Computed values

[vdW-DF] Ag2PdAl (F-43m): formation energy = -0.25 eV per atom
[optB88-vdW] NbSe2 (R3m), at 8 GPa: calculated band gap = 0.00 eV; vs experiment: NbSe2 (trigonal prismatic polymorph) at ambient pressure: band gap 0 eV (a metal, no gap)
[PET-OMAD-S (machine-learned potential)] CrMoO6 (P4/mmm): lowest optical phonon at the zone centre (negative if imaginary) = -512.9 cm⁻¹
[DFT (PBE)] SrTi2HfO6 (R32), at 3 GPa: magnetic moment = 0.15 μB per atom
[DFT (PBEsol)] Cs4ZrGeCl12 (R-3m) (remark: without LO-TO splitting): highest zone-center phonon = 332 cm⁻¹
[PET-OMat-S (machine-learned potential)] TlAlPAs (R3m): bulk modulus = 56 GPa
[DFT (PBE)] MoSi2-type Cr2Al: volume = 12.6 Å³ per atom
[optB86b-vdW] Mg3Ag2P2S (P4/mmm) (remark: doubtful: it includes the strain energy of another functional's geometry): formation energy = -0.55 eV per atom